First-principles data

We ran HSE06 with spin–orbit coupling on electrons in LaBiO2Te (space group I4mm) and found that its Seebeck coefficient at 600 K (doping 1e+18 per cm³) is -457 μV/K, its Seebeck coefficient at 600 K (doping 1e+19 per cm³) is -269 μV/K, its Seebeck coefficient at 600 K (doping 1e+20 per cm³) is -147 μV/K and its Seebeck coefficient at 600 K (doping 1e+21 per cm³) is -65 μV/K.

We ran DFT-r2SCAN on tetragonal CdBeSi2P4 (space group I-4, No. 82) and found that its powder d is 42.9 pm/V, its largest d with pump and harmonic polarised alike is 58.6 pm/V and its Miller ratio is 0.073 pm/V.

When n-type carriers in tetragonal BiAl2Sb (space group I-42d, No. 122) is calculated with r2SCAN with spin–orbit coupling (remark: The undoped crystal's own electrons and holes change the coefficient by 10 μV/K or more up to 10¹⁸ per cm³ at 900 K, and the second set's often at heavier doping and lower temperature too. Those values hang on the gap, and on giving electrons and holes the same relaxation time. r2SCAN usually makes a gap too narrow. HSE06 gives these bands a gap of 0.86 eV), the highest power factor over relaxation time (with a coefficient of at least 100 microvolt per K, 300 K) is 22 ×10¹⁰ W/(m K² s).

When Y2Co3Al9 (space group Cmcm) is calculated with DFT-r2SCAN, the highest mode slope is 4.6 cm-1/GPa, the highest mode Gruneisen parameter is 1.35, the least Gruneisen parameter of modes from 50 cm-1 is 1.0 and the bulk modulus is 119 GPa.

When C6H16Cl2N2 (space group P21/c) is calculated with r2SCAN+rVV10, the vibrational free energy (50 K) is 245 meV/atom, the vibrational free energy (100 K) is 244 meV/atom, the vibrational free energy (200 K) is 238 meV/atom, the vibrational free energy (298 K) is 230 meV/atom, the vibrational free energy (600 K) is 190 meV/atom and the vibrational free energy (1000 K) is 103 meV/atom.

We ran r2SCAN+rVV10 and r2SCAN on MgGaAlTe4 (space group I-4) and found that its largest shear thickness coupling k2 is 0.5 %, its largest clamped film e31f is 0.12 C/m² and its largest harvesting figure is 0.17 GPa.

When monoclinic V2CoS6 (space group C2/m, No. 12) (at T = 300 K) is calculated with r2SCAN+rVV10, the median speed (heat carriers along the worst direction) is 1.4 km/s and the median lifetime (heat carriers along the worst direction) is 53 ps.

When rhombohedral BaZnSe2O8 (space group R-3, No. 148) is calculated with DFT-r2SCAN, the vibrational free energy (50 K) is 69 meV/atom, the vibrational free energy (100 K) is 66 meV/atom, the vibrational free energy (200 K) is 54 meV/atom, the vibrational free energy (298 K) is 35 meV/atom, the vibrational free energy (600 K) is -61 meV/atom and the vibrational free energy (1000 K) is -242 meV/atom.

We ran DFT-r2SCAN on spinel SnInCuS4 (space group Imma, No. 74) and found that its strongest infrared line is 219 cm-1, its strongest infrared line's intensity is 718 km/mol, its total infrared intensity is 2181 km/mol and its highest polar longitudinal frequency is 353 cm-1.

When C7H3N2NaO6 (space group P3121) is calculated with DFT-r2SCAN (remark: signs depend on the cell's orientation), the second-harmonic coefficient (d11) is 2.12 pm/V.

When tetragonal MoNa3O4Cl (space group P4/nmm, No. 129) is calculated with DFT-r2SCAN, the mean on site force constant (Na) is 48 N/m, the mean on site force constant (Mo) is 979 N/m, the mean on site force constant (O) is 249 N/m and the mean on site force constant (Cl) is 59 N/m.

When tetragonal AgBaSeF (space group P4/nmm, No. 129) is calculated with DFT-r2SCAN, the isochoric specific heat at 298 K is 0.279 J/(g K).